DFT results

Calculations on Fe_Hf in monoclinic hafnia (charge 0, spin 2, about C1 symmetry, nucleus: O with 3 Hf at 2.09 to 2.19 Å and 1 Fe at 2.26 Å, 2.26 Å from the atom with the most spin) with r2SCAN on HSE06 geometries (remark: the ground state is unsure; in a test radical the isotropic part was over 25% off the all-electron value) yield an isotropic ¹⁷O hyperfine coupling a of -11.8 MHz and an axial ¹⁷O hyperfine coupling b (A∥ = a + 2b) of -3.16 MHz. With HSE06, we obtain for the Cu_i–C_O pair in alpha-quartz silica (charge +1, spin 1, about C1 symmetry, nucleus: O with 2 Si at 1.60 to 1.62 Å, 2.84 Å from the atom with the most spin) (remark: the ground state is unsure) an isotropic ¹⁷O hyperfine coupling a of -3.21 MHz, an axial ¹⁷O hyperfine coupling b (A∥ = a + 2b) of -2.22 MHz, a quadrupole coupling eQVzz/h of ¹⁷O of -5.25 MHz, a field-gradient asymmetry η of 0.21, a net spin on the atom (in its Voronoi cell) of 0.028 electrons and a net s spin on the atom (in its PAW sphere) of 0.001 electrons. Calculations on the H_i–C_Al pair in alpha-aluminum oxide (R-3c, #167) (charge -1, spin 1/2, about C1 symmetry, nucleus: O with 1 C at 1.42 Å and 3 Al at 1.93 to 2.02 Å, 1.42 Å from the atom with the most spin) with DD-PBE0 on HSE06 geometries (remark: this charge is never the stable one) yield an isotropic ¹⁷O hyperfine coupling a of -25.0 MHz, an axial ¹⁷O hyperfine coupling b (A∥ = a + 2b) of -11.6 MHz, a quadrupole coupling eQVzz/h of ¹⁷O of -7.84 MHz and a net spin on the atom (in its Voronoi cell) of 0.059 electrons. Calculations on the v_Ga–Si_Ga pair in beta-gallium(III) oxide (charge -1, spin 1/2, on the Ga site with 4 O at a mean 1.84 Å and the Ga site with 4 O at a mean 1.84 Å, about Cs symmetry, nucleus: O with 4 Ga at 1.87 to 2.12 Å, 2.56 Å from the atom with the most spin, mean of 2 alike) with DD-PBE0 on HSE06 geometries (remark: this charge is never the stable one) yield an isotropic ¹⁷O hyperfine coupling a of -7.38 MHz, an axial ¹⁷O hyperfine coupling b (A∥ = a + 2b) of -7.28 MHz, a quadrupole coupling eQVzz/h of ¹⁷O of -2.29 MHz and a net spin on the atom (in its Voronoi cell) of 0.038 electrons. With r2SCAN on HSE06 geometries, we obtain for Ni on In's site in bixbyite In2O3 (Ia-3) (charge 0, spin 1/2, on the In site with 6 O at a mean 2.18 Å, about Ci symmetry, nucleus: O with 3 In at 2.11 to 2.17 Å and 1 Ni at 2.18 Å, 2.18 Å from the atom with the most spin, mean of 2 alike) (remark: in a test radical the isotropic part was over 25% off the all-electron value) an isotropic ¹⁷O hyperfine coupling a of -54.1 MHz and an axial ¹⁷O hyperfine coupling b (A∥ = a + 2b) of -14.3 MHz. Calculations on interstitial H next to interstitial O in diamond cubic Si (Fd-3m) (charge 0, spin 1/2, about Cs symmetry, nucleus: O with 2 Si at 1.62 to 1.65 Å, part of the defect, 2.99 Å from the atom with the most spin) with PBEsol on HSE06 geometries (remark: this charge is never the stable one; probably depends on the cell's size) yield an isotropic ¹⁷O hyperfine coupling a of -6.73 MHz, an axial ¹⁷O hyperfine coupling b (A∥ = a + 2b) of -0.09 MHz, a quadrupole coupling eQVzz/h of ¹⁷O of -4.32 MHz and a net spin on the atom (in its Voronoi cell) of 0.011 electrons. Calculations on Sn on Zn's site in wurtzite ZnO (P63mc) (charge +1, spin 1/2, about C3v symmetry, nucleus: O with 4 Zn at 1.95 to 1.97 Å, 4.99 Å from the atom with the most spin, mean of 3 alike) with DD-PBE0 on HSE06 geometries (remark: probably depends on the cell's size) yield an isotropic ¹⁷O hyperfine coupling a of -12.3 MHz, an axial ¹⁷O hyperfine coupling b (A∥ = a + 2b) of -0.55 MHz, a quadrupole coupling eQVzz/h of ¹⁷O of -0.20 MHz and a net spin on the atom (in its Voronoi cell) of 0.006 electrons. With PBEsol on HSE06 geometries, we obtain for Ti on Hf's site in HfZrO4 (Pc) (polar orthorhombic phase, Hf and Zr in alternate (001) planes, charge -2, spin 1, about C1 symmetry, nucleus: O with 2 Zr at 2.03 to 2.17 Å and 1 Hf at 2.10 Å, 3.59 Å from the atom with the most spin) an isotropic ¹⁷O hyperfine coupling a of -2.87 MHz, an axial ¹⁷O hyperfine coupling b (A∥ = a + 2b) of -0.71 MHz, a quadrupole coupling eQVzz/h of ¹⁷O of 1.10 MHz and a net spin on the atom (in its Voronoi cell) of 0.017 electrons.